Calculated properties

At the r2SCAN meta-GGA level, a Lu substitutional on Y (Lu$_\text{Y}$) in Mg$_{3}$YPd$_{4}$ in P4/mmm, No. 123 (substituted fraction x = 1/4) shows an a of 4.632 Å, a cell parameter along the c axis of 6.411 Å, an average distance from the impurity site to the 14 nearest atoms of 3.017 Å and a ΔV/V (per-atom volumes) of -0.566 %.